{"formula": "amorphous InGaZnO4 (cooled at 270 K/ps)", "case": "In atom (neighbours O at 2.10, 2.12, 2.14 and 2.14 Å; nearest metal In at 3.13 Å; 2.18 Å from the defect) with the most spin in its sphere at an O vacancy (charge +1; the missing O was bonded to 2 In, 1 Ga and 1 Zn; nearest metals Ga at 1.9 Å, Zn at 2.0 Å, In at 2.2 Å, In at 2.3 Å and Ga at 3.7 Å)", "xc": "HSE06 on r2SCAN geometries", "remark": "a learned potential made the glass; it may ionize in a larger cell; this form is never the stable one in HSE06", "s-orbital spin population in the atom's PAW sphere [electrons]": 0.058, "np↑ − np↓ within the atomic PAW sphere [electrons]": 0.021, "d-orbital spin population in the atom's PAW sphere [electrons]": 0.005}
{"formula": "alpha-Al2O3", "case": "aluminum-site gallium next to the oxygen self-interstitial, charge -2", "xc": "r2SCAN meta-GGA", "remark": "such values missed their lab check", "initial-state O 1s core-level shift ΔEB with respect to the perfect crystal for the atom at 3.7 Å from the defect centre [eV]": -0.67, "initial-state O 1s core-level shift ΔEB with respect to the perfect crystal for the atom at 3.8 Å from the defect centre [eV]": -1.13, "O 1s binding-energy shift from the defect-free crystal in the initial-state approximation (average of 2 atoms 4.4 Å from the defect center) [eV]": -1.02, "initial-state O 1s core-level shift ΔEB with respect to the perfect crystal for the atom at 5.7 Å from the defect centre [eV]": -1.09, "initial-state O 1s core-level shift ΔEB with respect to the perfect crystal for the atom at 5.9 Å from the defect centre [eV]": -1.06}
{"formula": "oxidation by aqueous H2O2 of the Si–H bond in SiGe modeled as a Si(GeH3)(SiH3)(OH)–H cluster", "case": "3 further explicit waters, etchant at 1 mol/L, multistep oxidation", "xc": "ωB97M-V/C-PCM//B3LYP-D4", "remark": "this method missed its lab check", "ΔG of the reactant complex vs. separated reactants (25 °C) [kJ/mol]": 25.5, "Gibbs free energy of the intermediate (adduct) relative to the separated reactants at 25 °C [kJ/mol]": 81.8, "Gibbs free energy of TS2 (H–O formation, Si–H and O–O cleavage, H transfer) relative to the separated reactants at 25 °C [kJ/mol]": 130.4, "free energy of the product complex with respect to the isolated reactants at 25 °C [kJ/mol]": -422.8}
{"formula": "the reaction Mo(PhEt)2* + O* → Mo(PhEt)* + cyclo[C(CH2CH3)(O)CHCHCHCHCH]* on Mo(110)", "case": "PhEt: ethylbenzene", "xc": "harmonic transition-state theory on r2SCAN+rVV10//rev-vdW-DF2", "remark": "the same calculation in rev-vdW-DF2 missed its lab check on barriers; the path may rise further; only an estimate, as no saddle converged", "lg(kf/s⁻¹) at 200 °C, site-normalised, unit coverages": -3.1, "lg(kf/s⁻¹) at 300 °C, site-normalised, unit coverages": -0.4, "lg(kf/s⁻¹) at 400 °C, site-normalised, unit coverages": 1.5, "log10 of the reverse rate constant in s⁻¹ at 300 °C, per site at unit coverages": -14.8}
{"formula": "Ge(001)-(2×1) with no spectator adsorbates around the reaction site", "case": "reaction SiH2Cl* → SiH2* + Cl* (decomposition of an adsorbed fragment; the group's Cl moves to a surface Ge atom that is three or more bonds from its site, and its Si atom bonds to a surface Ge atom that is two bonds from its site) at the two atoms of one dimer (Ge-SiH2Cl and Sn-Cl), 2.56 nm² cell", "xc": "rev-vdW-DF2//r2SCAN+rVV10", "remark": "not checked against measurements; a state with two lone dangling bonds may have a lower, spin-polarized form; other bonds change too", "energy of the products relative to the reactants [eV]": 0.75}
{"formula": "(110) surface of rock salt (Fm-3m) MgO", "case": "with water at a chemical potential of -1.0 eV from a free molecule's energy at 0 K, lowest termination found", "xc": "r2SCAN+rVV10", "remark": "not checked against measurements", "water coverage [H2O per nm²]": 10.1}
{"formula": "AlMgSi", "sg": "Pnma", "xc": "r2SCAN meta-GGA", "remark": "not checked against measurements", "Mg s-state weight in the summed PDOS at EF [%]": 14, "Mg p contribution to the projected density of states at the Fermi level [%]": 7, "Mg-d fraction of the projected DOS at the Fermi energy [%]": 1, "Al s-state weight in the summed PDOS at EF [%]": 15, "Al p contribution to the projected density of states at the Fermi level [%]": 28, "Al-d fraction of the projected DOS at the Fermi energy [%]": 3}
{"formula": "amorphous SiO2 with 4.1 OH per nm²", "case": "reaction O-H* + MoO2Cl2 → O-MoO2Cl* + HCl at a full inhibitor layer of tris(dimethylamino)(methyl)silane (bound by SiMe(NMe2)3 + H* → SiC5H15N2* + C2H7N; 1.4 per nm²), 1.45 nm² cell", "xc": "rev-vdW-DF2//r2SCAN+rVV10", "remark": "not checked against measurements; one patch of a glass that a learned potential made; the slab has a lower form", "energy of the transition state with respect to the separated reactants [eV]": 0.18, "activation energy from the adsorbed state [eV]": 0.67, "final-state energy with products adsorbed, relative to reactants at infinite separation [eV]": 0.12, "ΔE_rxn (separated reactants → separated products) [eV]": 0.19}
{"formula": "3C-CSi", "case": "interstitial calcium, in the lowest form on its migration path", "xc": "HSE06 hybrid DFT", "remark": "a rival form or path lies close; not checked against measurements", "lowest eigenvalue of the elastic dipole tensor in charge state +2, with the Fermi level at the VBM (positive for lattice expansion) [eV]": 20.1, "intermediate principal value of the force dipole tensor (elastic dipole, positive for dilation of the crystal) in the +2 charge state, EF at the valence band top [eV]": 31.1, "largest principal value of the elastic dipole tensor in charge state +2 with the Fermi level at the VBM (positive for lattice expansion) [eV]": 38.7}
{"formula": "RbGa7", "sg": "R-3m", "case": "r2SCAN structure", "xc": "DFT (PBEsol)", "ballistic conductance per unit area across the (0001) plane [×10¹⁵ S/m²]": 0.0691, "ballistic conductance per unit area across the (10-10) plane [×10¹⁵ S/m²]": 0.206, "ballistic conductance per unit area across the (11-20) plane [×10¹⁵ S/m²]": 0.209, "ballistic conductance per unit area across the (10-11) plane [×10¹⁵ S/m²]": 0.202}
{"formula": "two-atom system of uncharged Rb and Ba in free space", "case": "lowest electronic state found, relative to the separate atoms", "xc": "scalar-relativistic Hartree-Fock", "remark": "not checked against measurements", "interaction energy ΔE_int at 1.4 Å [eV]": 74.83, "interaction energy ΔE_int at 1.5 Å [eV]": 55.10, "interaction energy ΔE_int at 1.6 Å [eV]": 40.95, "interaction energy ΔE_int at 1.8 Å [eV]": 23.12, "interaction energy ΔE_int at 2 Å [eV]": 13.58, "interaction energy ΔE_int at 2.2 Å [eV]": 8.184}
{"formula": "clean (100)-oriented TiN surface", "case": "reaction Hf(OiPr)4 → Hf(OiPr)3* + OiPr* (Hf(OiPr)4 = tetraisopropoxohafnium), 1.78 nm² cell, gas at 10 Pa", "xc": "transition-state theory on rev-vdW-DF2//r2SCAN+rVV10", "remark": "this method missed its lab check on sticking probabilities; the product can fall back, so it assumes a further step that takes 1 s; with estimated vibrations", "log10 of the net rate per site in s⁻¹ at 150 °C, ignoring competing reactions": -14.5, "log10 of the net rate per site in s⁻¹ at 250 °C, ignoring competing reactions": -11.8, "log10 of the net rate per site in s⁻¹ at 350 °C, ignoring competing reactions": -10.0, "log10 of the net rate per site in s⁻¹ at 450 °C, ignoring competing reactions": -8.7}
{"formula": "fcc Ir(100) roughened by a compact island of about half a monolayer of its own atoms", "case": "118 Å² surface cell", "xc": "PBEsol + Boltzmann transport", "remark": "the same calculation in r2SCAN missed its lab check", "complement of the specularity parameter, 1 - p (0 for specular scattering)": 0.781, "excess resistivity × film thickness per surface, thick-film limit [μΩ cm nm]": 5.73}
{"formula": "Si(100)(2×1)-H, one H atop each dimer atom", "case": "etch step H2O2(g) → H2O (near the surface, with no covalent bond to it) + O (on its neighbour Si), with the surface's Si-Si parted (the first reaction of H2O2 near the C-Si dimer bond of (*Si)2(*SiH)CH; C in place of the reacting Si atom), 1.18 nm² cell", "xc": "HSE06-D3(BJ)//r2SCAN+rVV10", "remark": "r2SCAN+rVV10 missed its lab check on barriers; another bond may react more easily", "activation barrier relative to the adsorbed state [eV]": 0.95, "ETS − E_separated reactants [eV]": 0.61, "reverse barrier [eV]": 2.51, "highest overall barrier between any state and a later state on the energy profile [eV]": 0.95}
{"formula": "C", "sg": "Fd-3m", "case": "in compression along [111], other stresses relaxed", "xc": "HSE06 on r2SCAN geometries", "remark": "on a coarse k-mesh that may miss the band edges", "band-gap energy at the highest point of the r2SCAN stress–strain curve [eV]": 1.14}
{"formula": "gas-phase DEA reaction H2CS + e⁻ → HCS⁻ + H", "xc": "r2SCAN-D4//ωB97X-D3(BJ)", "remark": "not checked against measurements", "0 K thermochemical limit for the reaction [eV]": 3.01}
{"formula": "amorphous 3:1:1 indium-gallium-zinc oxide", "case": "In atom (bonded to 4 O; to 5 O without the defect; 2.16 Å from the defect) at an O vacancy (charge 0; the missing O was bonded to 2 In and 2 Zn; nearest metals In at 1.7 Å, Zn at 2.1 Å, In at 2.2 Å, Zn at 2.6 Å and Ga at 3.2 Å)", "xc": "r2SCAN meta-GGA", "remark": "such values missed their lab check, which had only other elements; a learned potential made the glass", "¹¹⁵In C_Q [MHz]": 316, "electric field gradient asymmetry parameter": 0.85}
{"formula": "pristine Ru(0001)", "case": "ordered monolayer of the thiol C11H24OS (R-SH → RS* + ½ H2, R = 11-hydroxyundecyl), 3.97 molecules per nm², 1 per cell", "xc": "BEEF-vdW on rev-vdW-DF2 geometries", "remark": "this kind of calculation missed its lab check; such changes were mostly too negative", "WF shift vs. uncoated substrate [eV]": -2.72}
{"formula": "V_O with added Cl near the a-HfO2/a-In2O3 interface", "case": "5.4 Å into the amorphous HfO2 from interface 1", "xc": "HSE06 hybrid DFT", "remark": "one site in one model; a nearby site is lower; a lower state of another sort isn't counted; a lower structure may be missing; not checked against measurements", "reaction energy of passivation with Cl2 as the atomic reservoir, EF at midgap of amorphous In2O3 (negative if exothermic) [eV]": -0.72, "reaction energy of passivation by HCl with release of 1/2 H2, Fermi level at midgap of amorphous In2O3 (negative = exothermic) [eV]": 0.26}
{"formula": "RhSi", "sg": "Pnma", "case": "free-standing 0.43 nm diameter [100] nanowire, 6 atoms per repeat, as Rh3Si3, 300 K, current along the wire", "xc": "PBEsol on rescaled r2SCAN geometries", "remark": "not checked against measurements; partly reconstructed from the ideal cut", "ballistic conductance G with a rigid -0.2 eV shift of the Fermi level [G₀]": 0.971, "ballistic conductance G with a rigid -0.1 eV shift of the Fermi level [G₀]": 0.998, "ballistic conductance G with a rigid +0.1 eV shift of the Fermi level [G₀]": 0.998, "ballistic conductance G with a rigid +0.2 eV shift of the Fermi level [G₀]": 0.914}
{"formula": "the reaction SiCl2CH3* → SiClCH3* + Cl* on Si-terminated PtSi(011) (axes b < a < c)", "xc": "harmonic transition-state theory on optB88-vdW//rev-vdW-DF2", "remark": "the same calculation in rev-vdW-DF2 missed its lab check on barriers", "log10 k_fwd (s⁻¹) at 200 °C": 7.9, "log10 k_fwd (s⁻¹) at 300 °C": 8.7, "log10 k_fwd (s⁻¹) at 400 °C": 9.3, "log10 of the reverse rate constant in s⁻¹ at 300 °C, per site at unit coverages": 7.1}
{"formula": "substitution of H2O in [MnF(H2O)5]²⁺ by F⁻ to give [MnF2(H2O)4]⁺ in water", "xc": "ωB97M-V/SMD//B3LYP-D4 with no outer waters", "remark": "this method missed its lab check; the method's mean absolute error on like measurements is 8.1 log units", "log10 of the stability constant at 25 °C": 25.1, "standard Gibbs free energy change for the reaction at 25 °C [kJ/mol]": -143.5}
{"formula": "CHCHCHCHCHCO + O → CCHCHCHCHCO + OH reaction with all species adsorbed on Rh(111)", "xc": "optB88-vdW//rev-vdW-DF2", "remark": "the same calculation in rev-vdW-DF2 missed its lab check", "activation energy Ea (reference: reactants adsorbed separately) [eV]": 1.41}
{"formula": "Al3Pt2", "sg": "P-3m1", "case": "aluminum self-interstitial, in an open site, not as a dumbbell, lowest such form found", "xc": "RPBE + dilute-defect thermodynamics with r2SCAN vibrations", "remark": "not checked against measurements", "base-10 logarithm of the equilibrium number of defects per lattice site at 400 °C in the stoichiometric compound": -9.8, "log10 ceq (per lattice site) at 400 °C, Al-rich by 0.2 at.%": -6.1, "log10 ceq (per lattice site) at 400 °C, Pt-rich by 0.2 at.%": -14.7}